Within r2SCAN meta-GGA, an O atom (bonded to 1 Ga and 2 Zn; 3.62 Å from the defect) at interstitial H (charge -1; as a hydroxyl; nearest metals Ga at 2.4 Å, Zn at 2.5 Å, In at 2.6 Å, Zn at 2.8 Å and Zn at 2.8 Å) in a-InGaZnO (In:Ga:Zn = 1:3:2) (remark: such values missed their lab check; a learned potential made the glass; metals trap two of the electrons, and in HSE06 such forms are almost never as stable as charge +1) is found to have a C_Q (e²qQ/h) of ¹⁷O of -3.22 MHz and a ηQ of 0.60.
V_Ga near the interface of SiO2 on polar Al0.25Ga0.75N surfaces (at 5.8 Å into Al0.25Ga0.75N off interface 1, the Al0.25Ga0.75N (0001) metal-polar face bordering SiO2, with bonds to 4 N) was studied in TASK (remark: one site in one model; not converged with the cell's size; an unsure charge correction; the same calculation in HSE06 missed its lab check), where its energy of the -1/-2 transition level relative to the valence-band edge of Al0.25Ga0.75N equals 1.18 eV and its energy of the -2/-3 transition level relative to the valence-band edge of Al0.25Ga0.75N equals 1.61 eV.
Within r2SCAN+rVV10, the band of the bend of OH bonded to Al and In (the lower in wavenumber of 2 such; 2 modes per cell) at the reacting site after the step O-H* + AlMe3 → O-AlMe2* + CH4 on a-InGaZnO4 surface at a coverage of 6.9 OH/nm² (in-plane cell area of 1.2 nm²) (remark: such values missed their lab check in r2SCAN+rVV10; one small patch, and a learned potential made the glass; the product may have lower forms; less sure, as it couples to atoms that were held) is found to have a position of the band's lowest-lying mode in the harmonic approximation of 387 1/cm and a harmonic vibrational frequency of the band's highest mode of 408 1/cm.
A pair made of a W atom occupying a Hf lattice site and an O vacancy defect in baddeleyite-type HfO2 (charge -2, spin 1, on the O site with 3 Hf at a mean 2.08 Å, about C1 symmetry, nucleus: O with 2 Hf at 2.03 to 2.14 Å and 1 W at 2.06 Å, 2.06 Å from the atom with the most spin) was studied in PBEsol on HSE06 geometries (remark: the ground state is unsure), where its isotropic part of the ¹⁷O hyperfine tensor equals 1.18 MHz, its A_dip(¹⁷O) (A∥ = A_iso + 2A_dip) equals 3.24 MHz, its ¹⁷O quadrupole coupling constant equals -2.09 MHz and its spin-up minus spin-down electron count in the atom's Voronoi cell equals 0.126 electrons.
Within r2SCAN-D4//ωB97X-D3(BJ), gaseous PtOCl2(CO)2 (remark: the singlet is spin-contaminated, so the true gap may be twice this; a species has a lower, rearranged form; strong spin-orbit coupling is left out) is found to have an E(singlet) − E(triplet) of 8.7 kJ/mol.
carbon at a Σ3 (112)[1-10] symmetrical tilt grain boundary in face-centered cubic iridium (solute coverage of 1.38 nm⁻²) was studied in r2SCAN meta-GGA (remark: this method missed its lab check), where its solute segregation energy from its most stable site in bulk Ir to the most favourable segregation site (negative for exothermic segregation) equals -1.06 eV.
Within rev-vdW-DF2, MoOI adsorbed on the (110) facet of Mo5Si3 with Si as the terminating layer (remark: this method missed its lab check on binding energies) is found to have a Gibbs adsorption energy within the harmonic approximation at 200 °C and 10 Pa of -3.97 eV, a Gibbs adsorption energy within the harmonic approximation at 300 °C and 10 Pa of -3.67 eV and a Gibbs adsorption energy within the harmonic approximation at 400 °C and 10 Pa of -3.36 eV.
(Zn, La) co-substituted perovskite CaTiO3 (1 Zn on Ti sites and 2 La on Ca sites per 8 formula units) (most stable configuration found, fully relaxed, P1 symmetry, pseudocubic a ≤ b ≤ c) was studied in DFT (PBEsol) (remark: the same calculation in PBEsol on the r2SCAN+rVV10 structure missed its lab check), where its ion-clamped dielectric constant in the a direction equals 5.96, its ε∞ along b equals 5.87 and its ε∞ (E ∥ c) equals 5.84.
Within PBE0-D3(BJ)/SMD//B3LYP-D4, the aqueous reaction of water with the ZrO2 model cluster Zr(OH)3-OZr(OH)3 that breaks the Zr–O bond (microsolvated with 1 extra H2O, in neat H2O, hydrolysis mechanism) (remark: this method missed its lab check; the metal has fewer neighbors than in many solids, so may react far more easily than its film; the metal may hold too few waters; ωB97M-V's barriers on metals are below measured ones; forms with a further bridge, which can be much lower, were left out) is found to have an overall free-energy barrier ΔG‡ (25 °C, largest climb from the reactants or any earlier minimum) of 45.9 kJ/mol and a log10(k_Eyring/s⁻¹) per bond at 25 °C in pure water of 4.7.
Within LAK on r2SCAN geometries, an O atom (bonded to 3 In and 1 Ga; 3.74 Å from the defect) at an O vacancy holding two H (charge +2; as one H on metal and a hydroxyl; the missing O was bonded to 3 In and 1 Ga; nearest metals Ga at 2.0 Å, In at 2.1 Å, In at 2.2 Å, In at 2.4 Å and In at 3.6 Å) in amorphous InGaO_x (In/Ga = 3/1) (remark: such values missed their lab check; a learned potential made the glass) is found to have a C_Q (e²qQ/h) of ¹⁷O of 2.07 MHz.
Co_Al at the Σ5 (310)[001] STGB of CsCl-type RhAl (most stable solute configuration, Γ = 1/0.84 atoms/nm²) was studied in r2SCAN meta-GGA, where its distance between the cobalt solute and its closest aluminum neighbor equals 2.37 Å, its distance between the cobalt solute and its closest rhodium neighbor equals 2.56 Å, its atomic magnetic moment of the Co solute, Hirshfeld partitioning equals 1.94 Bohr magnetons and its V_Vor(Co solute) equals 14.4 Å^3.
Within HSE06 hybrid DFT, a Ti atom occupying a Mg lattice site in MgO (charge 0, spin 1, about C2h symmetry, nucleus: O with 5 Mg at 2.07 to 2.12 Å and 1 Ti at 2.14 Å, 2.14 Å from the atom with the most spin, mean of 4 alike) is found to have a ¹⁷O principal hyperfine coupling constant (smallest in magnitude) of -2.51 MHz, an oxygen-17 hyperfine interaction tensor eigenvalue with the middle absolute value of 2.75 MHz, an oxygen-17 hyperfine interaction tensor eigenvalue farthest from zero of 3.25 MHz and a core correction A1c to the ¹⁷O Fermi-contact hyperfine coupling of 0.64 MHz.
Within binary-encounter-Bethe (BEB) theory on Hartree-Fock orbitals with an ωB97M-V threshold, gaseous BMe2(tBu) (name: (tert-butyl)dimethylborane) (remark: this method missed its lab check) is found to have a maximum total EI cross section of 18.5 Å².
Within HSE06 (relaxed in HSE06), the Cl-for-O substitution in amorphous In-Zn oxide with 1 In to every 1 Zn (O site with Zn–O = 1.93 Å and In–O = 2.11, 2.13, 2.62 Å before defect formation) (remark: a learned potential made the glass; not checked against measurements; one site in one model; includes a lasting rearrangement of the glass) is found to have a Fermi level, counted upwards from the conduction band minimum, at which the ion takes two electrons and parts into a neutral O vacancy and a distant ion (charge +1) of 0.92 eV.
Within HSE06 on r2SCAN geometries, an O atom (bonded to 2 In and 2 Zn; 2.94 Å from the defect) at an O vacancy (charge +2; the missing O was bonded to 2 In and 2 Zn; nearest metals Zn at 2.2 Å, In at 2.5 Å, Zn at 2.6 Å, In at 2.6 Å and Zn at 3.3 Å) in amorphous InZnO_x (In/Zn = 1/2) (remark: such values missed their lab check; a learned potential made the glass) is found to have a C_Q (e²qQ/h) of ¹⁷O of 2.58 MHz.
An O atom (bonded to 1 In and 2 Ga; 3.39 Å from the defect) at an O vacancy holding one H (charge -1; as H on metal; the missing O was bonded to 1 In, 2 Ga and 1 Zn; nearest metals Ga at 1.7 Å, Zn at 2.1 Å, In at 2.3 Å, Ga at 2.6 Å and Ga at 3.4 Å) in a-InGaZnO (In:Ga:Zn = 1:4:1) was studied in HSE06 on r2SCAN geometries (remark: such values missed their lab check; a learned potential made the glass; metals trap two of the electrons, and in HSE06 such forms are almost never as stable as charge +1; includes a lasting rearrangement of the glass), where its C_Q (e²qQ/h) of ¹⁷O equals 5.42 MHz.